Calculated properties

* interstitial H near the interface of Al2O3 on As-terminated In0.5Ga0.5As(001), 0.3 Å into the amorphous Al2O3 from interface 2, the lower As-terminated (001) face of In0.5Ga0.5As against Al2O3, bonded to 1 O at charge +1, bonded to 2 Al at charge -1: HISS (remark: one site in one model; includes a wider rearrangement of the stack; its depth differs with its charge; the same calculation in HSE06 missed its lab check) +1/-1 trap level above the In<sub>0.5</sub>Ga<sub>0.5</sub>As valence band edge 0.71 eV